trigonal GeO$_8$Si$_3$ (P3m1, trigonal) / DFT (LDA) (remark: doubtful: the cell and its end members may not have kept one structure) / energy of mixing from SiO2 and GeO2 in the P63/mmc structure 9.643 meV/atom
SiGe3O8 (P3m1) / DFT (LDA) (remark: doubtful: the cell and its end members may not have kept one structure) / energy of mixing from SiO2 and GeO2 in the P63/mmc structure 13.01 meV/atom